First-principles data

crystal	system	theory	remark	Bader charge of Kr [e]	largest displacement of an atom of the glass [Å]	strain energy of the glass [eV]
BPSG oxide with atomic ratios B/Si = 3/14 and P/Si = 2/14 (simulation cell Si28B6P4O75)	one Kr atom, geometry: transition state, site: bottleneck of one cell, ring atoms: 5 Si, 1 B, 1 P, 7 O, center to nearest atom of undisturbed glass: 2.05 Å, closest contact: Kr–O 2.66 Å	r2SCAN+rVV10	the glass is a bond-switching model	0.02	0.62	0.64
amorphous SiO2	one Kr atom, at one cell's lowest site, centred 3.54 Å from the nearest atom of the undisturbed glass, closest contact Kr to O 3.55 Å, at rest	r2SCAN+rVV10	a learned potential made the glass	0.01	0.01	0.00
non-crystalline silicon oxycarbide containing 9 atom % C but no H (simulation cell Si42C10O64)	one Kr atom, at one cell's lowest site, centred 3.46 Å from the nearest atom of the undisturbed glass, closest contacts Kr to O 3.47 Å and Kr to O 3.61 Å, at rest	r2SCAN+rVV10	the glass is a bond-switching model	0.01	0.02	0.00
HfO2 glass	one Kr atom, guest at the saddle point, in the migration bottleneck of one glass model, centred 1.18 Å from the nearest atom before gas insertion, tightest contact Kr to O 2.43 Å	r2SCAN+rVV10	a learned potential made the glass; bonds of the glass change; the gas only turns or shifts at the saddle; the barrier is only a lower bound for its path; a lower path may be missing	0.02	2.03	4.11